r2SCAN+rVV10 predicts that Ba3OTe2 (Pnma, orthorhombic) has a bulk over shear modulus of 1.77, a longitudinal sound speed of 3.28 km/s, a transverse sound speed of 1.86 km/s, a mean sound speed of 2.07 km/s, a Debye temperature of 186 K and a minimum lattice thermal conductivity of 0.35 W/(m K).

DFT-r2SCAN gives Te2SO4F6 (P212121, orthorhombic) a bulk over shear modulus of 2.01, a longitudinal sound speed of 2.43 km/s, a transverse sound speed of 1.33 km/s, a mean sound speed of 1.48 km/s, a Debye temperature of 178 K and a minimum lattice thermal conductivity of 0.46 W/(m K).

DFT-r2SCAN predicts that La2HfO5 (Pnma, orthorhombic) has a bulk over shear modulus of 2.33, a longitudinal sound speed of 5.68 km/s, a transverse sound speed of 2.97 km/s, a mean sound speed of 3.32 km/s, a Debye temperature of 396 K and a minimum lattice thermal conductivity of 1.0 W/(m K).

DFT-r2SCAN predicts that Mg6Ga2Al (C2/m, monoclinic) (remark: metallic, and in good metals electrons carry most of the heat) has a bulk over shear modulus of 2.05, a longitudinal sound speed of 5.28 km/s, a transverse sound speed of 2.87 km/s, a mean sound speed of 3.20 km/s, a Debye temperature of 352 K and a minimum lattice thermal conductivity of 0.84 W/(m K).

DFT-r2SCAN gives Sc2Bi (I4/mmm, tetragonal) (remark: metallic, and in good metals electrons carry most of the heat) a bulk over shear modulus of 2.47, a longitudinal sound speed of 3.88 km/s, a transverse sound speed of 1.99 km/s, a mean sound speed of 2.23 km/s, a Debye temperature of 227 K and a minimum lattice thermal conductivity of 0.51 W/(m K).

DFT-r2SCAN gives Y6CN2S3 (C2/m, monoclinic) (remark: metallic, and in good metals electrons carry most of the heat) a bulk over shear modulus of 1.46, a longitudinal sound speed of 6.73 km/s, a transverse sound speed of 4.02 km/s, a mean sound speed of 4.45 km/s, a Debye temperature of 505 K and a minimum lattice thermal conductivity of 1.2 W/(m K).

r2SCAN+rVV10 predicts that BaAsN (P-6m2) has a bulk over shear modulus of 2.64, a longitudinal sound speed of 3.58 km/s, a transverse sound speed of 1.80 km/s, a mean sound speed of 2.01 km/s, a Debye temperature of 203 K and a minimum lattice thermal conductivity of 0.46 W/(m K).

DFT-r2SCAN gives BaTa2O6 (barium metatantalate) (P4/mmm, tetragonal) a bulk over shear modulus of 2.19, a longitudinal sound speed of 6.65 km/s, a transverse sound speed of 3.54 km/s, a mean sound speed of 3.96 km/s, a Debye temperature of 487 K and a minimum lattice thermal conductivity of 1.3 W/(m K).

DFT-r2SCAN gives Ho2O2(SO4) (C2/c) a bulk over shear modulus of 2.52, a longitudinal sound speed of 5.40 km/s, a transverse sound speed of 2.75 km/s, a mean sound speed of 3.08 km/s, a Debye temperature of 406 K and a minimum lattice thermal conductivity of 1.2 W/(m K).

r2SCAN+rVV10 gives ordered Cd0.5Zn0.5SnSb2 (I-4, tetragonal) a bulk over shear modulus of 2.05, a longitudinal sound speed of 3.69 km/s, a transverse sound speed of 2.01 km/s, a mean sound speed of 2.24 km/s, a Debye temperature of 209 K and a minimum lattice thermal conductivity of 0.42 W/(m K).

DFT-r2SCAN predicts that La5Zr3N8 (R-3m, rhombohedral) (remark: metallic, and in good metals electrons carry most of the heat) has a bulk over shear modulus of 1.71, a longitudinal sound speed of 6.51 km/s, a transverse sound speed of 3.73 km/s, a mean sound speed of 4.14 km/s, a Debye temperature of 494 K and a minimum lattice thermal conductivity of 1.2 W/(m K).

DFT-r2SCAN gives Ti5Ta5Mo2 (C2/m, monoclinic) (remark: metallic, and in good metals electrons carry most of the heat) a bulk over shear modulus of 2.98, a longitudinal sound speed of 4.75 km/s, a transverse sound speed of 2.29 km/s, a mean sound speed of 2.57 km/s, a Debye temperature of 297 K and a minimum lattice thermal conductivity of 0.78 W/(m K).